Formula	Symmetry	Case	Functional	Remark	Total energy with respect to the I4/m structure [meV/atom]
cubic double perovskite Sr2CdWO6	-	-	r²SCAN	-	52.19
O1-NiO2	-	-	r2SCAN+rVV10	doubtful: it includes the strain energy of another functional's geometry	-45.35
cubic PbZrO3	Pm-3m	-	WC	doubtful: it includes the strain energy of another functional's geometry	-26.07
cubic PbTiO3	-	initial space group: Pm-3m	rVV10	doubtful: it includes the strain energy of another functional's geometry	-9.79
SnS2	P6_3/mmc	-	LDA	doubtful: it includes the strain energy of another functional's geometry	170.5
rutile VO2	-	-	r²SCAN	doubtful: it includes the strain energy of another functional's geometry	-62.18